Calculated properties

orthorhombic SnTe₂Se [Cmcm]
functional: r2SCAN+rVV10
enthalpy of formation: -0.17 eV atom⁻¹

Ca2LaNi [Cmcm]
functional: r²SCAN
enthalpy of formation: -0.08 eV atom⁻¹

monoclinic Rb₂N₂Te [C2/c]
functional: r2SCAN+rVV10
enthalpy of formation: -0.77 eV atom⁻¹

rhombohedral Cr₂Se₃ [R3̄c]
functional: r²SCAN
enthalpy of formation: -0.82 eV atom⁻¹
measured: Cr2Se3 (γ): formation enthalpy = -246.7 kJ/mol (298.15 K, from Gibbs energy at 453 K and calorimetric entropies, electrochemical cell)

Cr4Mn2Ga3C3 [C2/c]
functional: r²SCAN
enthalpy of formation: -0.13 eV atom⁻¹

K3Ba2US6 [C2/m]
functional: r2SCAN+rVV10
enthalpy of formation: -1.92 eV atom⁻¹

monoclinic RbKHgCl₄ [P2₁/m]
functional: r2SCAN+rVV10
enthalpy of formation: -1.67 eV atom⁻¹

rhombohedral BTe [R3̄m]
functional: r2SCAN+rVV10
enthalpy of formation: 0.13 eV atom⁻¹

orthorhombic Mn₃Fe [Immm]
functional: r²SCAN
enthalpy of formation: 0.05 eV atom⁻¹

CsRb2InBi2 [Ibam]
functional: r2SCAN+rVV10
enthalpy of formation: -0.49 eV atom⁻¹

trigonal Mn₂PtTe₆ [P3̄1m]
functional: r2SCAN+rVV10
enthalpy of formation: -0.39 eV atom⁻¹

orthorhombic Ca₂RhIr₄B₄ [Fmmm]
functional: r²SCAN
enthalpy of formation: -0.70 eV atom⁻¹

monoclinic C₆H₁₄Cl₂N₈Sn [P2₁/c]
functional: r2SCAN+rVV10
enthalpy of formation: -0.12 eV atom⁻¹

monoclinic LiSnF₅ [C2/c]
functional: r²SCAN
enthalpy of formation: -2.85 eV atom⁻¹

trigonal PbCrPaO₆ [P312]
functional: r²SCAN
enthalpy of formation: -2.44 eV atom⁻¹

Zr4Pt2N [Fd-3m]
functional: r²SCAN
enthalpy of formation: -1.31 eV atom⁻¹